DFT results

With MS-B86bl, we obtain for AuZr3(110) (No. 123) (4.5 Å film) a work function of 3.8 eV.
Calculations on NiAuSnSb (P3m1) with HSE06 (remark: doubtful: it includes the strain energy of another functional's geometry) yield an energy of formation of -0.2 eV per atom.
Calculations on a neutral nickel antisite on the hafnium site in Ni2Rh3Hf3B (No. 189) (27-atom cell, from the pure elements) with SevenNet-l3i5 (machine-learned potential) yield a defect formation energy of 2.1 eV.
Calculations on Ba2SnSiS6 (C2) with r²SCAN yield a calculated band gap of 2.4 eV.
Calculations on zinc incorporated on the palladium sublattice (site 4 of 4) in InPd9Nb2 (No. 123) (1 in 18) with GGA-PBEsol yield a density of states within about 0.4 eV of the Fermi level of 0.769 states/eV per atom.
With HSE06, we obtain for Sn substituting for Sb (site 3 of 4) in Na3InSb2 (P21/c) (1 in 16) a substitution energy of 1.3 eV.
Calculations on Al2Cu3Ni (No. 156) with PBEsol+DMFT yield a largest lasting moment of a d shell in the paramagnet of 0.294 μB and a largest instantaneous moment of a d shell of 1.012 μB.
Calculations on the (110) surface of Hf5Fe4Zn (P4/mmm) (8.8 Å film) with SG4 yield a density of states within about 0.2 eV of the Fermi level of 0.921 states/eV per atom.
Calculations on Sr4SeTe3 (No. 65) with GGA-PBEsol yield an elastic Debye temperature of 221.5 K.
Calculations on the (110) surface of GaAl4N5 (I4/m) (18.3 Å film) with GGA-PBEsol yield a calculated band gap of 2.5 eV.
With SevenNet-l3i5 (machine-learned potential), we obtain for HgSn2PbTe4 (No. 10) a bulk modulus of 38 GPa.
Calculations on Pd substituting for Pt (next to 8 Pt, 2 Sb and 2 Zn) in Pt6ZnSb (P4/mmm) (1 in 24) with r²SCAN yield a density of states within about 0.4 eV of the Fermi level of 0.487 states/eV per atom.
With r²SCAN, we obtain for RhCoMgCa2 (No. 15) (remark: doubtful) a volume of 22 Å³ per atom.
Calculations on Mn2Ga3 (P4/m) with r²SCAN yield a density of states within about 0.2 eV of the Fermi level of 0.435 states/eV per atom, a spin polarisation near the Fermi level of -14.37 % and a largest spin moment on one atom of 3.356 μB.
With SG4, we obtain for Cu5Ge (No. 155) a density of states within about 0.4 eV of the Fermi level of 0.276 states/eV per atom.
With r²SCAN, we obtain for Ni5ZrSc4(101) (No. 123) (12.2 Å film) a mean distance to the nearest neighbour of 2.610 Å, a distance between the film's outermost nuclei of 11.33 Å and a shortest distance between two atoms of 2.515 Å.
Calculations on silicon incorporated on the germanium sublattice in Mg6Ba2Ge3 (No. 157) (1 in 9) with r²SCAN yield a density of states within about 0.4 eV of the Fermi level of 0.357 states/eV per atom.
With HSE06, we obtain for ScCaSe2(110) (No. 123) (5.6 Å film) (remark: doubtful: it includes the strain energy of another functional's geometry) a surface energy of 0.4 J/m².
With DSH, we obtain for In substituting for Ca (site 3 of 3) in breyite (CaSiO3) (P-1) (1 in 6) a calculated gap between filled and empty levels of 2.973 eV, a net spin moment of the cell of 1 μB and a largest spin moment on one atom of 0.250 μB.
Calculations on SnGeSiC7 (No. 8) with HSE06 yield a calculated band gap of 0.9 eV.
With LDA, we obtain for CuAg4S2(0001) (No. 166) (21.3 Å film) a work function of 5.0 eV.
With HSE06, we obtain for the (110) surface of Sc3ZnN (Cmcm) (12.5 Å film) (remark: doubtful: it includes the strain energy of another functional's geometry) a surface energy of 1.4 J/m².
Calculations on Ag3SnSe4 (I-42m) with r²SCAN yield a density of states within about 0.4 eV of the Fermi level of 0.540 states/eV per atom.
With GGA-PBEsol, we obtain for Li4Si2SeS5 (No. 8) an energy of formation of -1.0 eV per atom.
With HSE06, we obtain for Cd3MgSTe3(11-20) (No. 160) (11.2 Å film) a calculated band gap of 2.3 eV.
Calculations on AuFeLa3 (No. 12) with MACE-MPA-0 (machine-learned potential) yield a shear modulus (Hill average) of 9.51 GPa, a Young's modulus (Hill average) of 24.40 GPa, a Poisson's ratio (Hill average) of 0.283, a longitudinal speed of sound in a polycrystal of 2.010 km/s, a transverse speed of sound in a polycrystal of 1.106 km/s and an elastic Debye temperature of 120.0 K.
Calculations on Sn4HfSe10 (No. 164) with DD-r2SCANH yield a calculated widest gap near the Fermi level of 1.377 eV and a calculated gap between filled and empty levels of 1.377 eV.
With r²SCAN, we obtain for hafnium incorporated on the tungsten sublattice in wolframite-type magnesium wolframate (No. 13) (1 in 8) a net spin moment of the cell of 2 μB and a largest spin moment on one atom of 0.732 μB.
With r²SCAN, we obtain for CuLi5O4 (No. 12) (remark: doubtful) a hole mass (harmonic mean over directions) of 3.564 m_e.
With vdW-DF-cx, we obtain for the (010) surface of In6AsSb5 (Amm2) (8.9 Å film) a density of states within about 0.2 eV of the Fermi level of 0.473 states/eV per atom.
With LDA, we obtain for a (001) film of Ni3GeSi2 (about 8 Å thick ({101} on the underlying tetragonal axes)) a work function of 4.9 eV.
With r²SCAN, we obtain for LiCu2TaS4 (P-42m) a mean electron mass of 1.09 electron masses.